DFT results

ZnSc2GeO6 (I4/m, no. 87), same cell size and shape as ZnGa2GeO6 | r2SCAN+rVV10 | electron effective mass m*: 1.96 m_0
BaYAs (I4/mmm, no. 139) | SCAN | density of states N(E) averaged over approximately EF ± 0.2 eV: 0.912 states/eV per atom
PbSnI4 (R-3m), +1.5% biaxial strain in the (0001) plane | optB88-vdW | electron effective mass m*: 0.38 m_0
TiSiO4 (Ima2, no. 46), under 3 GPa pressure | HSE06 | calculated band-gap energy: 5.72 eV
Ni3AuInBi (P3m1, no. 156) | PET-OMat-S (machine-learned potential) | bulk elastic modulus: 116 GPa
CaZn3O4 (P3m1, no. 156) | PBEsol+D3 | reciprocal of the direction-averaged inverse hole effective mass: 1.176 m_0
Ho2Pr2Co2As5 (P-3m1, no. 164) | PBE | mean atomic volume: 22.2 A^3/atom
fluorite-type CoSi2 (Fm-3m), -2% uniaxial strain along [111] | PBEsol | frequency of the lowest Γ-point optical mode (negative values denote imaginary frequencies): 343.5 cm^-1
VO2 (Pmc21), +4.5% biaxial strain in the (001) plane, other dimensions held | LDA (remark: not the ground state) | density of states N(E) averaged over approximately EF ± 0.4 eV: 0.836 states/eV per atom | maximum local spin moment: 0.858 Bohr magnetons
ordered In0.5Al0.5N (P3m1, no. 156) | HSE06@PBE | calculated band-gap energy: 1.30 eV; vs observed: In0.5Al0.5N (alloy, wurtzite, P63mc): optical gap = 2.56 eV (film, sputtered on sapphire, degenerate n-type 10^20-10^21 cm-3, Burstein-Moss shifted)
NaLiSO (P3m1) | SevenNet-0 (machine-learned potential) | formation enthalpy: -1.03 eV per atom
ZrCoAs (F-43m) | TASK | calculated min. direct gap: 2.393 eV
C15 LaNi2 (Fd-3m, no. 227), biaxial ε∥ = -3%, (001) plane | PET-OMAD-S (machine-learned potential) | strain energy: 9.974 meV per atom | ⟨σ∥⟩ (tension positive): -3.723 GPa
ordered Sn0.5Si0.5C (P-4m2, no. 115), biaxial ε∥ = +0.8%, (001) plane | PBE | ε(0): 12.6
NaSbF6 (Fm-3m) | PBE | calculated min. direct gap: 4.258 eV
ordered PbZr0.5Ti0.5O3 (P4/mmm, no. 123) | PBE (remark: doubtful) | electron effective mass m*: 0.26 m_0
ScInO3 (R32, no. 155), under 2 GPa pressure | LDA | calculated band-gap energy: 2.90 eV
L12 CoPd3 | SevenNet-l3i5 (machine-learned potential) | bulk elastic modulus: 189 GPa
ordered Cd0.25Zn0.75Te (Cm, no. 8) | PBEsol | a: 16.20 Å | b: 4.350 Å | lattice constant c: 7.549 Å | ρ: 5.771 g/cc | mean nearest-neighbour distance: 2.651 Å | conventional unit-cell parameter β: 117.6 degrees
SnO, 2D form, uniaxial Δa/a0 = +4.8% at fixed transverse dimensions, with a the shortest lattice vector | r²SCAN | ionization potential: 5.53 eV
BiRuO3 (R3c, no. 161), -4.5% [0001] uniaxial strain, lateral dimensions fixed | PBEsol | mean nearest-neighbour distance: 2.078 Å | minimum first-shell coordination distance d_min of O: 2.014 Å | maximum first-shell O–neighbour separation r_max: 2.036 Å
Ge3Sn (P-3m1) | PBE (remark: without LO-TO splitting) | highest phonon wavenumber at q = 0 (without LO–TO splitting): 259 cm^-1
rock salt GeTe | PET-MAD-S 1.6 (machine-learned potential) | bulk elastic modulus: 50 GPa; vs observed: GeTe (R3m): bulk modulus = 49.9 GPa
CoAg2NiAl4 (I4mm) | SevenNet-l3i5 (machine-learned potential) | elastic stiffness constant C44: 28.73 GPa | νH: 0.428 | polycrystalline longitudinal sound velocity: 5.023 km s⁻¹ | isotropic aggregate VS: 1.781 km s⁻¹ | elastic Debye temperature θD: 250.4 K